We ran r2SCAN+rVV10 on Co(0001) bonded to LaAlO$_{3}$(10$\bar{1}$4) (rhombohedral perovskite type) and found that its interfacial separation is 1.63 angstrom.
We ran HSE06 with r2SCAN's spin-orbit shift on WTeS on Mo0.75W0.25Te2 and found that its calculated energy gap of Mo$_{0.75}$W$_{0.25}$Te$_{2}$ is 1.33 eV and its calculated energy gap of WTeS is 1.65 eV.
We ran r2SCAN+rVV10 on a cubic La(111)/orthorhombic Ti$_{3}$B$_{4}$(001) junction and found that its W$_{sep}$ is 2.37 J/m2, its shortest interatomic distance across the interface is 2.96 angstrom and its contact potential difference Φ(La) − Φ(Ti$_{3}$B$_{4}$) is -0.433 eV.
When a hexagonal Al$_{5}$C$_{3}$N(0001)/tetragonal SnO$_{2}$(101) junction is calculated with r2SCAN+rVV10, the W$_{sep}$ is 1.74 J/m2, the shortest interatomic distance across the interface is 1.84 angstrom and the interface dipole barrier is -1.53 eV.